Computed values

Crystal, System, Method, Substitution energy [eV]
ferroelectric lithium metaniobate, "hydrogen-for-lithium substitution, 1 out of 14", r²SCAN+rVV10, 2.51